Simulation summary

According to r²SCAN, tetragonal OsLiGe₄ (space group No. 140) has a net moment of 0.0 μB/atom.
At the r²SCAN level, cubic osmium diselenide (OsSe₂) (space group No. 205) shows a net moment of 0.0 μB/atom.
At the r²SCAN level, tetragonal Al₄Mg₈Ca (space group No. 139) shows a net moment of 0.0 μB/atom.
According to r2SCAN+U, trigonal Ti₃NiZnMgO₉ (space group No. 143) (remark: the magnetic order is undecided) has a net moment of 0.0 μB/atom.
At the HSE06 level, monoclinic BiAg₅O₄ (space group No. 14) shows a net moment of 0.0 μB/atom.
At the HSE06 level, monoclinic Rb₂GeSe₃ (space group No. 12) shows a net moment of 0.0 μB/atom.
According to r²SCAN, cubic Cr₄InNiSe₈ (space group No. 216) has a net moment of 0.0 μB/atom.
At the r²SCAN level, trigonal Nb₄Ra₅O₁₅ (space group No. 164) shows a net moment of 0.0 μB/atom.
According to vdW-DF3-opt2, Ba2LaPt (space group P4/nmm) has a net moment of 0.0 μB/atom.
At the r²SCAN level, rhombohedral MgBi₆O₁₂ (space group No. 148) (remark: the magnetic order is undecided) shows a net moment of 0.2 μB/atom.
At the r2SCAN+rVV10 level, Ti4C3S (space group P63/mmc) shows a net moment of 0.0 μB/atom.
At the r2SCAN+rVV10 level, rhombohedral Sr₂SbBr (space group No. 166) shows a net moment of 0.0 μB/atom.